| crystal | space group | case | theory | remark | result |
|---|---|---|---|---|---|
| Eu3Pr4Ir3 | P63mc | - | PBE+U | - | cell volume per atom 30.6 Å³/atom |
| SnSi$_5$C$_6$ | No. 156 | (0001)-plane biaxial strain: +2.25% | PBE+D3 | - | direction-averaged hole mass m$_h$ (harmonic mean) 0.636 m_e |
| Au$_2$Cs$_2$Br$_5$I | No. 42 | - | GGA-PBE | - | direction-averaged hole mass m$_h$ (harmonic mean) 0.187 m_e |
| VGeSi | No. 22 | - | GGA-PBEsol | - | average DOS within approximately ±0.2 eV of the Fermi level 0.605 states/eV per atom |
| HgCd$_2$Te$_3$ | No. 119 | - | GGA-PBE | - | cell volume per atom 36.2 Å³/atom |
| Ag$_3$Au | No. 187 | - | WC | - | cell volume per atom 17.0 Å³/atom |
| YLaO$_3$ | No. 156 | (0001)-plane biaxial strain: +2% | PBE0@PBE | - | computed direct band gap 6.905 eV |
| TlCs$_4$F$_5$ | No. 12 | - | GGA-PBE | - | average nearest-neighbor distance at the 6-coordinate Tl site 2.912 angstrom |
| CrFeB8 | P2/m | +3% uniaxial strain along [100], other dimensions held | GGA-PBEsol | - | average DOS within approximately ±0.2 eV of the Fermi level 0.239 states/eV per atom; strain energy per atom 10.12 meV/atom; uniaxial normal stress (compression negative) 14.73 GPa |
| C49 TiSi2 | Cmcm | -1.5% uniaxial strain along [010] | GGA-PBEsol | - | maximum first-shell bond length around silicon 3.063 angstrom; mean lateral strain ε$_{lat}$ 0.245 % |
| Hf$_2$CN | No. 166 | - | GGA-PBEsol | - | average DOS within approximately ±0.2 eV of the Fermi level 0.227 states/eV per atom |
| Sn$_3$Ge$_2$ | No. 127 | - | PET-OMat-S (machine-learned potential) | - | formation energy per atom 0.16 eV per atom |
| hcp Ni | No. 194 | - | r²SCAN+rVV10 | doubtful | density of states at the Fermi level 1.627 states/eV per atom |
| ZnHgSSe | No. 25 | - | MACE-MPA-0 (machine-learned potential) | - | cell volume per atom 25.2 Å³/atom |
| Hf$_2$Ti$_3$C$_2$N$_3$ | No. 139 | (001)-plane biaxial strain: +0.8% | DFT-LDA | - | cell volume per atom 10.5 Å³/atom |
| Bi$_2$MnCuPr | No. 129 | - | GGA-PBE | - | a 4.645 angstrom; lattice parameter c 11.44 angstrom |